Computed values

loss of one H atom from adsorbed SiHN(CH₃)₂ to the Co/Si-terminated CoSi(100) surface, leaving SiN(CH₃)₂* and H*
functional: optB88-vdW//rev-vdW-DF2
remark: not checked against measurements
reaction energy relative to isolated adsorbed species, without coadsorbate interactions: 0.37 eV